crystal, space group, system, theory, result
rhombohedral TiTa5C3, "R3, rhombohedral", -, r2SCAN meta-GGA, lattice constant a 5.367 Å; lattice constant c 14.80 Å
trigonal LiLuSTe, "P3m1, trigonal", -, r2SCAN meta-GGA, lattice constant a 4.132 Å; lattice constant c 6.921 Å
orthorhombic Mg14AlSn, "Amm2, orthorhombic", -, r2SCAN meta-GGA, lattice constant a 10.13 Å; lattice constant b 6.424 Å; lattice constant c 10.82 Å
Pd20Te7, R-3, "Cl substituting for Te (12-fold site), 1 in 14", r2SCAN meta-GGA, lattice constant a 11.96 Å; lattice constant c 11.18 Å; mean distance from the doped site to its 12 nearest neighbours 2.964 Å; change in volume per atom -0.630 %